With rev-vdW-DF2, we obtain for ZrHBr3* dissociation to ZrBr3* + H* on the (110) face of Al-terminated D0₂₃ (ZrAl3-type) ZrAl3 (remark: this method puts whole depositions too far uphill) a ΔE_r (each adsorbed species calculated separately) of 0.52 eV.

With optB86b-vdW, we obtain for R-stacked bilayer WS2 sliding from the AbA BcB to the AbA CaC configuration (under a vertical pressure of 4 GPa, sites lettered from the bottom, anions in capitals) (remark: not checked against measurements) a τ_max for interlayer sliding of 1173 MPa.

Calculations on the reaction O-H* + AlMe3 → O-AlMe2* + CH4 (first ligand exchange) on hydroxylated rutile SnO2(110) (4.7 terminal OH nm⁻², 4.7 bridging OH nm⁻²) (1.29 nm² cell) with HSE06-D3(BJ)//r2SCAN+rVV10 (remark: not checked against measurements; other bonds change too; sensitive to the slab's thickness) yield a pre-reaction adsorption energy, negative when bound of -1.41 eV, an energy of the separated products relative to the separated reactants of -2.98 eV, a pre-desorption reaction energy, from separated reactants to adsorbed products of -3.20 eV and a desorption energy of the volatile product of 0.22 eV.

Calculations on an O atom (neighbours Ga at 1.83 Å (which has 4 O), Zn at 1.92 Å (4 O), In at 2.09 Å (6 O)) in amorphous phase of In-Ga-Zn-O with 1:1:4 cation stoichiometry (defect-free, quenched sample 6) with HSE06 ΔSCF on r2SCAN geometries (remark: not checked against measurements; a learned potential made the glass) yield an O 1s BE shift vs. mean O BE of the defect-free film of 0.42 eV.

Calculations on a regular aluminum–oxygen bond near the interface of Al2SiO5 on GaN(0001) (1.4 Å into the amorphous Al2SiO5 from interface 1, the Ga face, (0001), of GaN against Al2SiO5, total charge 0, reaction: among the atoms of Al-O + HF, a step that breaks O-H, O-Al, O-Al, Al-F, Al-O and Al-F and forms O-H, Al-O, Al-F and Al-O) with RPBE (remark: one path at one site in one model; an end point may not be fully relaxed; the path dips below its end; not checked against measurements) yield an E_FS − E(site⁰) − E(HF, gas) of 1.48 eV.

With HSE06, we obtain for Ti on Hf's site next to interstitial H in monoclinic HfO2 in P21/c (net spin 0 μB at charge -1 and 1 μB at charge -2, in a metastable form at charge -2) (remark: one charge is never the lowest (negative U); the pair isn't bound at some charges; the host also self-traps holes; such barriers missed their lab check, and real ones can be far lower) a Marcus barrier for valence-band hole capture by the -2 charge state of 2.10 eV.

Calculations on Mo replacing Nb in Nb1 Si2 in P6222 with PBEsol on r2SCAN geometries (remark: not checked against measurements) yield a heat of solution of molybdenum (references: bulk Mo and bulk Nb) of 0.36 eV.

With PBEsol ΔSCF on r2SCAN+rVV10 geometries, we obtain for a Cl atom (in Cl3Ti; bonded to Ti, and to Zr of the surface; Cl-Ti 2.38 Å, Cl-surface Zr 2.76 Å) of the adsorbed product of the step O-H* + TiCl4 → O-TiCl3* + HCl on hydroxylated monoclinic ZrO2(-111) surface (4.5 bridging OH/nm²) (coverage 0.75 per nm²) (remark: its lab check passed, but had no case like this; the product may have lower forms) a BE(Cl 2p3/2) relative to E_vac of the surface prior to adsorption (single-line experimental calibration) of 203.38 eV.

Calculations on wurtzite AlN with Ca on 25% of the cation sites and Ge on 25% of the cation sites (stress-free, one quasi-random Al24Ca12Ge12N48 cell, lowest unconstrained path found for polarization reversal in 48 formula units) with r2SCAN+rVV10 yield a volume per cation at the transition state of 24.25 Å3, a c/a (TS) of 1.579 and a calculated band gap E_g (at the transition state) of 1.5 eV.

Calculations on splitting of SiF(CH3)3* into co-products SiF(CH3)2* and CH3* on the (111) face of platinum with RPBE//rev-vdW-DF2 (remark: the reactant is unbound in this method, so this means little) yield an activation energy from the adsorbed reactant of 1.44 eV.

Calculations on the reaction La* + 3 CH3COOH(g) → La vacancy holding 3 H + La(CH3COO)3(g) at a top La atom (originally bonded to 6 O) on pristine hexagonal La2O3(0001) (1.20 nm² cell) with r2SCAN+rVV10 (remark: this method missed its lab check on which materials etch) yield a net reaction energy per atom removed of -1.44 eV.

Calculations on the reaction Ru(dmbd)(CO)2* → Ru(dmbd)(CO)* + CO* on Al/Ru-terminated RuAl(110) (dmbd: 2,3-dimethylbutadiene) with rev-vdW-DF2 yield a stretched Ru-C bond length in the TS geometry (bond breaking) of 2.43 angstrom, a ν‡ (magnitude of the imaginary frequency, fixed slab) of 185 cm⁻¹, a net charge on the adsorbate at the saddle point (Bader partitioning) of -1.47 e and a ZPVE correction to the forward barrier height of -0.02 eV.

Calculations on an ordered monolayer of the phosphonic acid C11H25O4P (R-PO(OH)2 → RPO3H* + ½ H2, R = 11-hydroxyundecyl) on bare Al(111) (4.15 molecules per nm², 2 per cell) with optB88-vdW on rev-vdW-DF2 geometries (remark: not checked against measurements; a thicker slab binds a little more weakly) yield a ΔE_rxn per molecule (vs uncoated surface + gas, negative if favourable) of -4.00 eV.

With RPBE//rev-vdW-DF2, we obtain for the reaction Al(CH3CH(CH2)CH3)F* → Al(CH3CH(CH2)CH3)* + F* on Al-terminated Ni2Al3(10-11) (remark: this method puts whole depositions too far uphill) a ΔE_r (each adsorbed species calculated separately) of -0.36 eV.

With ωB97M-V//ωB97X-D3(BJ), we obtain for gaseous Mo(C2Me2)(CO)5 (name: (2-butyne)pentacarbonylmolybdenum) a ΔE for cation relaxation from the neutral equilibrium structure of -0.38 eV.

With PBEsol on HSE06 geometries, we obtain for Ga on Ge's site next to Si on Ge's site in rutile GeO2 in P42/mnm (charge +1, spin 1, about Cs symmetry, nucleus: Ge with 6 O at 1.82 to 1.98 Å, 1.98 Å from the atom with the most spin) (remark: not a gapped ground state in this method) a nuclear quadrupole coupling constant C_Q of ⁷³Ge of 15.8 MHz and a Voronoi spin population of the atom of -0.006 electrons.